Computed values

gas-phase reaction HfCl4 + Si(OH)3(Si(OH)3) → Hf(Si(OH)3)Cl3 + SiCl(OH)3, second reactant: a molecular model of an oxygen vacancy, which is an Si-Si bond; surface modeled: silica by transition-state theory with Eckart tunneling on PW6B95-D3(BJ)//ωB97X-D3(BJ) (remark: not checked against measurements; the pair has a much lower bound form, so the molecule may stay on the site instead; another of the model's groups binds in the highest saddle, which may lie too low; a lower saddle may exist; the pair may be trapped as a complex) => log₁₀ of the second-order rate constant (cm³ molecule⁻¹ s⁻¹) in the infinite-pressure limit at 100 °C -22.8, log₁₀ of the second-order rate constant (cm³ molecule⁻¹ s⁻¹) in the infinite-pressure limit at 200 °C -21.4, log₁₀ of the second-order rate constant (cm³ molecule⁻¹ s⁻¹) in the infinite-pressure limit at 300 °C -20.4, log₁₀ of the second-order rate constant (cm³ molecule⁻¹ s⁻¹) in the infinite-pressure limit at 400 °C -19.7
homogeneous gas reaction in which SnCl4 and SiF4 swap ligands to yield SnCl3F and SiClF3 by transition-state theory with Eckart tunneling on PW6B95-D3(BJ)//ωB97X-D3(BJ) (remark: not checked against measurements) => log₁₀ of the second-order rate constant (cm³ molecule⁻¹ s⁻¹) in the infinite-pressure limit at 100 °C -31.2, log₁₀ of the second-order rate constant (cm³ molecule⁻¹ s⁻¹) in the infinite-pressure limit at 200 °C -27.6, log₁₀ of the second-order rate constant (cm³ molecule⁻¹ s⁻¹) in the infinite-pressure limit at 300 °C -25.2, log₁₀ of the second-order rate constant (cm³ molecule⁻¹ s⁻¹) in the infinite-pressure limit at 400 °C -23.5
gas-phase reaction between SiH(CH3)3 and GeH2 yielding the insertion product CH3Si(CH3)2GeH3 by transition-state theory with Eckart tunneling on CCSD(T)//ωB97X-D3(BJ) (remark: the same calculation in ωB97M-V missed its lab check on rates; a lower saddle may exist; overstated, as the saddle lies below the reactants; may be far slower at low pressure; its basis overbinds saddles with such heavy atoms, so the barrier is probably too low) => log₁₀ of the second-order rate constant (cm³ molecule⁻¹ s⁻¹) in the infinite-pressure limit at 100 °C -9.6, log₁₀ of the second-order rate constant (cm³ molecule⁻¹ s⁻¹) in the infinite-pressure limit at 200 °C -10.0, log₁₀ of the second-order rate constant (cm³ molecule⁻¹ s⁻¹) in the infinite-pressure limit at 300 °C -10.5, log₁₀ of the second-order rate constant (cm³ molecule⁻¹ s⁻¹) in the infinite-pressure limit at 400 °C -10.8
the gas-phase oxidative addition CuCp + CH3OH → CuH(CH3O)Cp by transition-state theory with Eckart tunneling on r²SCAN-D4//ωB97X-D3(BJ) (remark: the same calculation in ωB97M-V missed its lab check on rates; may be far slower at low pressure) => log₁₀ of the second-order rate constant (cm³ molecule⁻¹ s⁻¹) in the infinite-pressure limit at 100 °C -13.9, log₁₀ of the second-order rate constant (cm³ molecule⁻¹ s⁻¹) in the infinite-pressure limit at 200 °C -13.8, log₁₀ of the second-order rate constant (cm³ molecule⁻¹ s⁻¹) in the infinite-pressure limit at 300 °C -13.7, log₁₀ of the second-order rate constant (cm³ molecule⁻¹ s⁻¹) in the infinite-pressure limit at 400 °C -13.6
gas-phase ligand exchange Ti(CH3)2Cp2 + BH3 → TiH(CH3)Cp2 + BH2CH3 by transition-state theory with Eckart tunneling on PW6B95-D3(BJ)//ωB97X-D3(BJ) (remark: not checked against measurements; overstated, as the saddle lies below the reactants) => log₁₀ of the second-order rate constant (cm³ molecule⁻¹ s⁻¹) in the infinite-pressure limit at 100 °C -12.7, log₁₀ of the second-order rate constant (cm³ molecule⁻¹ s⁻¹) in the infinite-pressure limit at 200 °C -12.9, log₁₀ of the second-order rate constant (cm³ molecule⁻¹ s⁻¹) in the infinite-pressure limit at 300 °C -13.0, log₁₀ of the second-order rate constant (cm³ molecule⁻¹ s⁻¹) in the infinite-pressure limit at 400 °C -13.1
protolysis reaction Ti(CH3)Cl3(g) + (CH3)3CNH2(g) → Ti((CH3)3CNH)Cl3(g) + CH4(g) by transition-state theory with Eckart tunneling on PW6B95-D3(BJ)//ωB97X-D3(BJ) (remark: the same calculation in ωB97M-V missed its lab check on rates) => log₁₀ of the second-order rate constant (cm³ molecule⁻¹ s⁻¹) in the infinite-pressure limit at 100 °C -23.8, log₁₀ of the second-order rate constant (cm³ molecule⁻¹ s⁻¹) in the infinite-pressure limit at 200 °C -22.3, log₁₀ of the second-order rate constant (cm³ molecule⁻¹ s⁻¹) in the infinite-pressure limit at 300 °C -21.3, log₁₀ of the second-order rate constant (cm³ molecule⁻¹ s⁻¹) in the infinite-pressure limit at 400 °C -20.4
the gas-phase abstraction Rh(EtCp)(chd) + CH3 → Rh(cyclo[CH2CHCHCHCHCH])(EtCp) + CH4, chd: 1,3-cyclohexadiene by transition-state theory with Eckart tunneling on ωB97M-V//ωB97X-D3(BJ) (remark: not checked against measurements) => log₁₀ of the second-order rate constant (cm³ molecule⁻¹ s⁻¹) in the infinite-pressure limit at 100 °C -17.3, log₁₀ of the second-order rate constant (cm³ molecule⁻¹ s⁻¹) in the infinite-pressure limit at 200 °C -16.6, log₁₀ of the second-order rate constant (cm³ molecule⁻¹ s⁻¹) in the infinite-pressure limit at 300 °C -16.0, log₁₀ of the second-order rate constant (cm³ molecule⁻¹ s⁻¹) in the infinite-pressure limit at 400 °C -15.6
homogeneous gas-phase protolytic reaction between Pt(CH3O)2F4 and CH3OH producing Pt(CH3O)3F3 and HF by transition-state theory with Eckart tunneling on PW6B95-D3(BJ)//ωB97X-D3(BJ) (remark: the same calculation in ωB97M-V missed its lab check on rates; strong spin-orbit coupling is left out) => log₁₀ of the second-order rate constant (cm³ molecule⁻¹ s⁻¹) in the infinite-pressure limit at 100 °C -21.6, log₁₀ of the second-order rate constant (cm³ molecule⁻¹ s⁻¹) in the infinite-pressure limit at 200 °C -19.9, log₁₀ of the second-order rate constant (cm³ molecule⁻¹ s⁻¹) in the infinite-pressure limit at 300 °C -18.8, log₁₀ of the second-order rate constant (cm³ molecule⁻¹ s⁻¹) in the infinite-pressure limit at 400 °C -17.9
gas-phase ligand exchange WH2Cp2 + Al(C2H5)3 → WH(C2H5)Cp2 + AlH(C2H5)2 by transition-state theory with Eckart tunneling on r²SCAN-D4//ωB97X-D3(BJ) (remark: not checked against measurements) => log₁₀ of the second-order rate constant (cm³ molecule⁻¹ s⁻¹) in the infinite-pressure limit at 100 °C -36.6, log₁₀ of the second-order rate constant (cm³ molecule⁻¹ s⁻¹) in the infinite-pressure limit at 200 °C -32.3, log₁₀ of the second-order rate constant (cm³ molecule⁻¹ s⁻¹) in the infinite-pressure limit at 300 °C -29.4, log₁₀ of the second-order rate constant (cm³ molecule⁻¹ s⁻¹) in the infinite-pressure limit at 400 °C -27.4
homogeneous gas reaction in which In(C2H5)2F and Zn(C2H5)2 swap ligands to yield In(C2H5)3 and Zn(C2H5)F by transition-state theory with Eckart tunneling on r²SCAN-D4//ωB97X-D3(BJ) (remark: not checked against measurements; part of the path wasn't followed, so the barrier may be higher; overstated, as the saddle lies below the reactants) => log₁₀ of the second-order rate constant (cm³ molecule⁻¹ s⁻¹) in the infinite-pressure limit at 100 °C -12.1, log₁₀ of the second-order rate constant (cm³ molecule⁻¹ s⁻¹) in the infinite-pressure limit at 200 °C -11.7, log₁₀ of the second-order rate constant (cm³ molecule⁻¹ s⁻¹) in the infinite-pressure limit at 300 °C -11.8, log₁₀ of the second-order rate constant (cm³ molecule⁻¹ s⁻¹) in the infinite-pressure limit at 400 °C -12.3
gas-phase silyl group transfer between Ga(CH3)3 and Si2Cl6 producing Ga(SiCl3)(CH3)2 and SiCl3CH3 by transition-state theory with Eckart tunneling on PBE0-D3(BJ)//ωB97X-D3(BJ) (remark: not checked against measurements) => log₁₀ of the second-order rate constant (cm³ molecule⁻¹ s⁻¹) in the infinite-pressure limit at 100 °C -30.5, log₁₀ of the second-order rate constant (cm³ molecule⁻¹ s⁻¹) in the infinite-pressure limit at 200 °C -27.3, log₁₀ of the second-order rate constant (cm³ molecule⁻¹ s⁻¹) in the infinite-pressure limit at 300 °C -25.2, log₁₀ of the second-order rate constant (cm³ molecule⁻¹ s⁻¹) in the infinite-pressure limit at 400 °C -23.7
gas-phase reaction CoCp2 + SiF(OSiH3)3 → CoCpF + Si(OSiH3)3(cyclo[CHCHCHCHCH]), second reactant: a molecular model of a fluoride; surface modeled: silica by transition-state theory with Eckart tunneling on PBE0-D3(BJ)//ωB97X-D3(BJ) (remark: not checked against measurements; needs a change of spin, so may be far slower; another path, which needs no crossing of spins, may set the rate) => log₁₀ k_∞(100 °C) on the quartet PES (k_∞ in cm³ molecule⁻¹ s⁻¹) -34.8, log₁₀ k_∞(200 °C) on the quartet PES (k_∞ in cm³ molecule⁻¹ s⁻¹) -30.8, log₁₀ k_∞(300 °C) on the quartet PES (k_∞ in cm³ molecule⁻¹ s⁻¹) -28.1, log₁₀ k_∞(400 °C) on the quartet PES (k_∞ in cm³ molecule⁻¹ s⁻¹) -26.2